Simulation summary

the study of adsorption in HSE06+D4 (starting from r²SCAN+rVV10's structures) gives a (11-20)-oriented trigonal ordered MoSe<sub>0.5</sub>S<sub>1.5</sub> surface (P3m1) a HSE06-D4 adsorption energy of CO of -1.93 eV. the study of adsorption in HSE06+D4 (starting from r²SCAN's structures) gives a (131)-oriented monoclinic TiHf<sub>5</sub>N<sub>6</sub> surface (C2/m) a HSE06-D4 adsorption energy of CO of -1.21 eV. the study of adsorption in HSE06+D4 (starting from r²SCAN+rVV10's structures) gives the (110) surface of Tl2CdSnTe4 (I-42m) a HSE06-D4 adsorption energy of CO of -0.24 eV. the study of adsorption in HSE06+D4 (starting from r²SCAN's structures) predicts that a (001)-oriented monoclinic La<sub>2</sub>SbN surface (P2<sub>1</sub>/m) (slab: large) has a HSE06-D4 adsorption energy of CO of -0.36 eV.